Al8NiCoRh2Ru4 [#65] / DFT-PBEsol / volumetric mass density 7.653 g/cc / mean nearest-neighbor separation 2.530 Å / a-axis lattice constant 5.898 Å / cell length b 11.72 Å / length of lattice vector c 5.924 Å / average distance d_avg from Ni to the 14 nearest atoms 2.717 Å
CdMg2CaN2I2 [#35] / DFT-PBEsol / volumetric mass density 4.127 g/cc / mean nearest-neighbor separation 2.301 Å / a-axis lattice constant 7.428 Å / cell length b 7.912 Å / length of lattice vector c 6.612 Å / average distance d_avg from Mg to the 2 nearest atoms 2.069 Å
Pd3NiPt4Fe4 [#1] / DFT-PBE / volumetric mass density 13.45 g/cc / mean nearest-neighbor separation 2.610 Å / a-axis lattice constant 5.433 Å / cell length b 5.437 Å / length of lattice vector c 7.101 Å / average distance d_avg from Ni to the 12 nearest atoms 2.708 Å
SnHgNbTa5 [#25] / DFT-PBE / volumetric mass density 14.59 g/cc / mean nearest-neighbor separation 2.720 Å / a-axis lattice constant 5.325 Å / cell length b 5.331 Å / length of lattice vector c 5.280 Å / average distance d_avg from Nb to the 14 nearest atoms 3.092 Å